DFT results

Ca2Sb (I4/mmm), (112) surface | r²SCAN | surface energy per unit area: 0.7 J m⁻²
rhombohedral Pd3Al4Ge (R3m), (10-11) facet | r²SCAN | surface energy per unit area: 1.3 J m⁻²
hexagonal Sc2Ti3Ge3 (P63/mcm), (10-11) facet | r²SCAN | surface energy per unit area: 1.4 J m⁻²
tetragonal TbBiTe (P4/nmm), (001) facet | r2SCAN+rVV10 | surface energy per unit area: 0.6 J m⁻²
cubic MgCuAs (F-43m), (331) facet | r²SCAN | surface energy per unit area: 0.8 J m⁻²
La6Rh5 (Amm2), (104) surface | r²SCAN | surface energy per unit area: 0.8 J m⁻²
orthorhombic Mn4Sn3 (Pnma), (102) facet | r²SCAN | surface energy per unit area: 1.0 J m⁻²
monoclinic BaIn4O7 (C2/c), (001) facet | r²SCAN | surface energy per unit area: 0.9 J m⁻²
orthorhombic CuTcO4 (Pbcn), (010) facet | r2SCAN+U+rVV10 | surface energy per unit area: 0.3 J m⁻²
CrVO4-type InPO4, (112) facet | r²SCAN | surface energy per unit area: 0.7 J m⁻²
Ag2ZnSnS4 (Pm), (10-1) surface | r2SCAN+rVV10 | surface energy per unit area: 0.4 J m⁻²
triclinic Ni(BF4)F (P-1), (010) facet | r2SCAN+U+rVV10 | surface energy per unit area: 0.4 J m⁻²
orthorhombic Zr2TiNi2 (Pnnm), (010) facet, nonmagnetic calculation | r²SCAN | surface energy per unit area: 2.0 J m⁻²
rhombohedral YGaF6 (R-3), (10-14) facet | r2SCAN+rVV10 | surface energy per unit area: 1.0 J m⁻²
Na3BiO4 (P2/c), (021) surface | r²SCAN | surface energy per unit area: 0.8 J m⁻²
monoclinic Cs5RbPtTe2 (Pm), (110) facet | r2SCAN+rVV10 | surface energy per unit area: 0.3 J m⁻²